Calculated properties

Compound; Symmetry; Case; Functional; Remark; Result
Al(Me-amd)Cl2 adsorbed on Al/Ru-terminated RuAl(110); -; Me-amd: N,N'-dimethylacetamidinate; detailed balance with unit sticking on rev-vdW-DF2; this method missed its lab check on binding energies; "log10 of the desorption rate constant in s⁻¹ (200 °C) -3.0; log10 of the desorption rate constant in s⁻¹ (300 °C) 0.9; log10 of the desorption rate constant in s⁻¹ (400 °C) 3.7"
adsorbed CH3CH2OH on Rh(111) with preadsorbed F at 9.9 atoms/nm²; -; 1.01 nm² cell; rev-vdW-DF2; this method missed its lab check on clean surfaces; "adsorption energy (negative if bound) -1.68 eV; change in adsorption energy from the clean surface (positive if weaker) -0.92 eV"
HfSi2; Cmcm; free-standing 1.3 nm diameter [001] nanowire, 30 atoms per repeat, as Hf10Si20; RPBE on rescaled r2SCAN geometries; -; density of states at the Fermi level 0.406 states/(eV atom)
amorphous 2:1:3 indium-gallium-zinc oxide; -; "O atom (bonded to 1 In, 1 Ga and 2 Zn; 2.79 Å from the defect) at an O vacancy holding one H (charge +1; as H on metal; the missing O was bonded to 1 In, 1 Ga and 1 Zn; nearest metals Zn at 1.9 Å, In at 2.2 Å, In at 3.0 Å, Zn at 3.1 Å and Zn at 3.1 Å)"; LAK on r2SCAN geometries; "such values missed their lab check; a learned potential made the glass; includes a lasting rearrangement of the glass"; quadrupole coupling C_Q of ¹⁷O 0.98 MHz
4H-SiC; P63mc; Ga–Ga complex (Ga(Si)–Ga(Si)), 4H polytype, charge 0, on the Si site with 4 C at 1.89 to 1.90 Å; DFT-r2SCAN; the ground state's spin is unsure; "Bader charge of C (one atom 1.3 Å from the defect's centre) -2.08 e; Bader charge of C (mean over 4 atoms 2.5 Å from the defect's centre) -2.51 e; Bader charge of Si (mean over 2 atoms 2.7 Å from the defect's centre) 2.79 e; Bader charge of C (one atom 3.4 Å from the defect's centre, the lower in value of 2 sorts there) -2.45 e; Bader charge of C (one atom 3.4 Å from the defect's centre, the higher in value of 2 sorts there) -2.39 e; Bader charge of Si (mean over 2 atoms 3.4 Å from the defect's centre) 2.78 e"
dissociation of adsorbed CCCHCO into adsorbed CCHCC and O on Ir(100); -; -; non-spin-polarized r2SCAN+rVV10//rev-vdW-DF2; "the same calculation in rev-vdW-DF2 missed its lab check; these minima needn't be the lowest"; "forward barrier from the local minimum just before the transition state 0.801 eV; reverse barrier from the local minimum just after the transition state 0.725 eV"
amorphous La2Si2O7; -; reaction Si-O + CH3OH → Si-OCH3 + H-O of one molecule with one Si-O bond, at one 1.66 Å bond picked as typical, with the attacked Si bonded to 4 O, and the leaving O to 2 Si at an angle of 118° to the bond, with the molecule beside it, before it reacts; r2SCAN+rVV10; "a learned potential made the glass; other bonds change too"; "Bader charge of the attacked Si 3.22 e; Bader charge of the leaving O -1.64 e; Bader charge of the molecule's O -1.20 e; Bader charge of the transferred H 0.62 e"
Al2O3(0001) (α phase, clean surface); -; "surface Al atom (bonded to 3 O, and to Cl of the adsorbate; 0.3 Å above the adsorbate-free surface's top heavy atom; one of 3 alike) beside reacted WCl6 (split into Cl5OW (with O from the slab, on Al) and Cl (on Al)), coverage 0.73 per nm²"; HSE06 ΔSCF on r2SCAN+rVV10 geometries; "its lab check passed, but had no case like this; other products may be lower"; core-level Al 2p3/2 binding-energy shift (relative to the substrate's own line) -0.02 eV